Li2Se (Fm-3m), at 4 GPa
functional: GW (G0W0@PBE)
calculated bandgap energy: 4.30 eV

NbSiC2 (#6)
functional: PET-OMAD-S (machine-learned potential)
cell volume per atom: 12.2 Å3/atom

VN (P63/mmc), +1% biaxial strain in the (0001) plane
functional: DFT (PBEsol)
DOS within ~0.2 eV of E_F: 0.417 states/eV per atom
average electron speed at the Fermi level: 2.886 10⁵ m/s
energy relative to the unstrained structure: 3.837 meV atom⁻¹
⟨σ_∥⟩ (tension positive): 7.231 GPa

monoclinic BaBiO3 (#12)
functional: DFT (PBE)
shortest bond length from O to its first coordination sphere: 2.160 Å
largest O–ligand distance in the first coordination shell: 2.322 Å